Simulation summary

Crystal, Symmetry, Case, Method, Remark, Result
tetragonal BeK2O2, I4/mmm, -, BEEF-vdW, -, bulk modulus 29 GPa
rhombohedral SnPbSc2O6, R3, -, HSE06, without LO-TO splitting, highest zone-center phonon frequency 671 cm-1
K2SnCd2Te4, C2/m, -, r2SCAN, -, lowest optical phonon at the zone centre (negative if imaginary) 22.93 cm⁻¹; mean electronic relative permittivity 7.305; long-wavelength refractive index (mean over directions) 2.703
trigonal NiS2, P-3m1, at the lattice parameters of NiSe2, SG4, -, density of states within about 0.2 eV of the Fermi level 0.527 states/eV per atom; mean Fermi velocity 3.187 10⁵ m/s
tetragonal MgKRbH4, I4mm, at 20 GPa, PBE0, -, calculated band gap 5.63 eV
tetragonal ordered Ge0.75Sn0.25Te, I-42m, -, HSE06, -, calculated band gap 0.00 eV
tetragonal BiBa2K2Sb, P-4m2, "-2.25% (100) biaxial strain, out-of-plane dimension fixed", r2SCAN, -, "energy relative to the unstrained cell 7.182 meV/atom; mean in-plane stress, positive in tension -1.119 GPa"
cubic CdO2, -, -, MACE-MPA-0 (machine-learned potential), -, highest zone-centre vibration of the computed cell 736.2 cm⁻¹